Compound, Space group, System, Theory, Remark, Result
AlN (aluminium nitride), F-43m, +3% biaxial (001) strain at constant perpendicular cell length, r2SCAN, -, mean distance to the nearest neighbour 1.929 Å; shortest distance from Al to its first shell of neighbours 1.929 Å; longest distance from Al to its first shell of neighbours 1.929 Å
Tl2CdZnF6, Fm-3m, on the lattice of Cs2CdZnF6, HSE06, -, mean distance to the nearest neighbour 2.307 Å; mean distance from the Tl site to its 12 nearest neighbours 3.089 Å
Na2InGaH4, Amm2, "+2.4% [001] uniaxial strain, lateral dimensions fixed", r2SCAN, -, mean distance to the nearest neighbour 1.905 Å; shortest distance from Na to its first shell of neighbours 2.433 Å; longest distance from Na to its first shell of neighbours 2.613 Å
Ta2FeCoPt4, Cmmm, fixed Ta2FeCoNi4 cell, r2SCAN, -, mean distance to the nearest neighbour 2.539 Å; mean distance from the Pt site to its 12 nearest neighbours 2.584 Å
HfAgNiCu, Pmmm, on the lattice of HfRhNiCu, r2SCAN, -, mean distance to the nearest neighbour 2.647 Å; mean distance from the Ag site to its 12 nearest neighbours 2.697 Å
CsPbCl3 (caesium lead chloride), Pm-3m, fixed CsYbCl3 cell, PBEsol, doubtful, mean distance to the nearest neighbour 2.865 Å; mean distance from the Pb site to its 6 nearest neighbours 2.646 Å
Sr2MnSeO6, I4/m, fixed Sr2MnTeO6 cell, r2SCAN, -, mean distance to the nearest neighbour 2.134 Å; mean distance from the Se site to its 6 nearest neighbours 2.047 Å
CdSc2O4, P-42m, fixed CdGa2O4 cell, HSE06, -, mean distance to the nearest neighbour 1.955 Å; mean distance from the Sc site to its 4 nearest neighbours 1.926 Å
W2CSi, Pmc21, on the lattice of Ti2CSi, r2SCAN, -, mean distance to the nearest neighbour 2.129 Å; mean distance from the W site to its first shell of neighbours 2.565 Å
MgZrO3 (magnesium zirconium trioxide), R-3, fixed MgTiO3 cell, r2SCAN, -, mean distance to the nearest neighbour 1.966 Å; mean distance from the Zr site to its 6 nearest neighbours 2.069 Å
CdAu2Sn, Pm, on the lattice of MgAu2Sn, r2SCAN, -, mean distance to the nearest neighbour 2.794 Å; mean distance from the Cd site to its 7 nearest neighbours 2.902 Å
Fe6ZnGe, P4/mmm, "+1.6% biaxial strain in the (001) plane, other dimensions held", r2SCAN, -, mean distance to the nearest neighbour 2.587 Å; shortest distance from Ge to its first shell of neighbours 2.595 Å; longest distance from Ge to its first shell of neighbours 2.616 Å